Calculated properties

the aqueous cleavage of the Si-O bond of SiF3-OSi(OH)3 (a cluster model of SiO2) by OH⁻, 6 further explicit waters, etchant at 1 mol/L, associative path by ωB97M-V/C-PCM//B3LYP-D4 (remark: this method missed its lab check) -> Gibbs energy barrier at 25 °C (largest rise from the reactants or any minimum reached first) 63.9 kJ/mol, log10 of the Eyring rate per bond in s⁻¹ (25 °C, 1 mol/L of etchant) 1.6
substitutional fluorine impurity (F_O) in an amorphous oxide of Ga and Zn in the atomic ratio 2:1, at an O site originally bonded to Ga at 1.80 Å, Ga at 1.84 Å, Zn at 2.13 Å by HSE06 (remark: a learned potential made the glass; not checked against measurements; one site in one model; one of its charges may have a lower form; the ion has left its site, so it's more like an interstitial near a neutral vacancy) -> transition level below conduction band (+1/-1) -0.16 eV
HCl attack on an AlCl2(H2O)-NH2 cluster representing AlN with Al–N bond rupture in aqueous medium, 3 further explicit waters, etchant at 1 mol/L, its parts already together, a path on which the metal first binds the new group by B3LYP-D4/C-PCM (remark: this method missed its lab check; the metal has fewer neighbors than in many solids, so may react far more easily than its film; the metal may hold too few waters; ωB97M-V's barriers on metals are below measured ones) -> Gibbs energy rise at 25 °C (between the two points that set ωB97M-V's barrier) 82.6 kJ/mol
gaseous AlF(NH2), name: amidofluoroaluminium by binary-encounter-Bethe (BEB) theory on G0W0 levels//ωB97X-D3(BJ) (remark: not checked against measurements) -> electron-impact ionization rate coefficient (Maxwellian electrons, kT = 2 eV) 2.6e-16 m³/s, electron-impact ionization rate coefficient (Maxwellian electrons, kT = 3 eV) 1.8e-15 m³/s, electron-impact ionization rate coefficient (Maxwellian electrons, kT = 5 eV) 1e-14 m³/s, electron-impact ionization rate coefficient (Maxwellian electrons, kT = 10 eV) 4.9e-14 m³/s
Si3H8(ads) → SiH3SiHSiH3(ads) + H(ads) on Si-terminated RhSi(011), MnP structure with axes b < a < c, at an F precoverage of 10.1 nm⁻², 1.58 nm² cell by harmonic transition-state theory on r2SCAN+rVV10//rev-vdW-DF2 (remark: the same calculation in rev-vdW-DF2 missed its lab check on clean surfaces' barriers; the layer has a lower arrangement that the search missed; the surface itself rearranges; counts from the reactant's rearranged layer; the top may be too high, as its layer is in a higher form than the reactant's; may include a further rebuilding of the surface; any barrier to entering the layer is left out; DFT didn't follow the whole path) -> log10 of the reaction probability per collision from the gas (300 °C, if the layer doesn't block it) 0.0
amorphous In-Ga-Zn-O (In:Ga:Zn = 3:2:1), O atom (bonded to 3 In and 1 Ga; 3.75 Å from the defect) at interstitial H (charge -1; as H on metal; nearest metals In at 1.8 Å, In at 2.2 Å, Zn at 2.8 Å, In at 3.2 Å and Ga at 3.4 Å) by r2SCAN (remark: such values missed their lab check; a learned potential made the glass; usually not the lowest form at this charge) -> quadrupole coupling C_Q of ¹⁷O 3.30 MHz, field-gradient asymmetry η 0.88
wurtzite gallium nitride, Sc-In pair (Sc_Ga–In_Ga), charge 0 by r2SCAN -> Bader charge of N (one atom 1.3 Å from the defect's centre) -1.64 e, Bader charge of N (one atom 2.2 Å from the defect's centre) -1.68 e, Bader charge of N (mean over 2 atoms 2.7 Å from the defect's centre) -1.60 e, Bader charge of N (mean over 2 atoms 3.2 Å from the defect's centre) -1.67 e, Bader charge of N (one atom 3.6 Å from the defect's centre) -1.60 e, Bader charge of Ga (one atom 4.0 Å from the defect's centre) 1.60 e
W-terminated WC(0001) surface, free of adsorbates, etch step CHF3(g) → CHF2 (on 3 W) + F (on 3 W) (CHF3 breaking its C-F bond), 0.88 nm² cell by transition-state theory on r2SCAN+rVV10 (remark: not checked against measurements) -> log10 of the rate of crossing the barrier in s⁻¹ (from the gas at 1 Torr, per free site, 25 °C) -14.1, log10 of the rate of crossing the barrier in s⁻¹ (from the gas at 1 Torr, per free site, 250 °C) -6.7, log10 of the rate of crossing the barrier in s⁻¹ (from the gas at 1 Torr, per free site, 600 °C) -2.5, log10 of the rate constant of crossing the barrier in s⁻¹ (from the adsorbed state, 25 °C) -7.7, log10 of the rate constant of crossing the barrier in s⁻¹ (from the adsorbed state, 250 °C) 1.3, log10 of the rate constant of crossing the barrier in s⁻¹ (from the adsorbed state, 600 °C) 6.1